formula, symmetry, case, method, energy of formation [eV/atom], experimental value
CuB2O4, P42/mcm, -, r²SCAN+U, -2.0, -
Ba4TiTa3O12, P4/mmm, -, r²SCAN, -3.2, -
triclinic TiSbTe₄, "P1, no. 1", -, r²SCAN+rVV10, -0.5, -
orthorhombic Co₂Ni₄B, "Pbcm, no. 57", -, r²SCAN, -0.1, -
rutile molybdenum(IV) oxide, -, -, HSE, -1.9, "formation enthalpy -130 kcal/mol (tetragonal, TiO2 type, 298 K)"
MgScGaO4, P2/c, -, r²SCAN+U, -3.0, -
trigonal Zn₂₄ScMo₇O₄₀, "P3, no. 143", spin polarization neglected, r²SCAN, -1.8, -
trigonal CuGeC, "P3, no. 143", -, r²SCAN, 0.1, -
Co5Al, P-62m, -, r²SCAN, -0.1, -
LiGaSn2P4, I-4, -, HSE, -0.3, -
monoclinic SrY₃HfN₅, "P2₁/m, no. 11", -, r²SCAN+rVV10, -1.9, -
Ge2TcO6, Pbcn, -, HSE, -1.6, -